Simulation summary

Compound; Space group; Theory; Remark; Mixing energy relative to Ti3Sn and Zr3Sn in the Pm-3m structure [meV/atom]
tetragonal Zr2TiSn; #123; optB88-vdW; doubtful: the cell and its end members may not have kept one structure; 17.57